DFT results

| Formula | Method | Result |
|---|---|---|
| the insertion of Si(NH2)(SiH3) into H3Si-SH | HSE06 (Psi4) | insertion barrier ΔE‡ 7.09 kJ/mol |
| the insertion of CF2 into H3CH2Si-NH2 | CCSD(T) (PySCF, basis: cc-pV(T+d)Z) | insertion barrier ΔE‡ 12.91 kJ/mol |
| pathway for Sb(NH<sub>2</sub>) insertion into the H<sub>3</sub>Si-SiH<sub>2</sub>CH<sub>3</sub> bond | CCSD(T) at the basis limit | insertion barrier ΔE‡ -1.74 kJ/mol; overall reaction energy -184.86 kJ/mol |
| pathway for GeH<sub>2</sub> insertion into the H<sub>3</sub>Ge-GeH<sub>3</sub> bond | CCSD(T) (PySCF, basis: cc-pV(T+d)Z) | insertion barrier ΔE‡ 23.28 kJ/mol |
| pathway for SiHCl insertion into the ClH<sub>2</sub>Si-SiH<sub>2</sub>Cl bond | CCSD(T) at the basis limit | insertion barrier ΔE‡ 15.33 kJ/mol; overall reaction energy -187.87 kJ/mol |
| the insertion of SiH2 into H3Si-SiH2Cl | CCSD(T) at the basis limit | insertion barrier ΔE‡ -10.01 kJ/mol; overall reaction energy -229.13 kJ/mol; attacker singlet/triplet gap 92.14 kJ/mol |
| pathway for SiHCl insertion into the H<sub>3</sub>Si-SiH<sub>2</sub>Cl bond | MP2 (Psi4, basis: jun-cc-pV(Q+d)Z) | insertion barrier ΔE‡ -1.17 kJ/mol |
| pathway for SiFCl insertion into the H<sub>3</sub>Si-GeH<sub>3</sub> bond | CCSD(T) at the basis limit | insertion barrier ΔE‡ 94.76 kJ/mol; overall reaction energy -130.60 kJ/mol; attacker singlet/triplet gap 267.97 kJ/mol |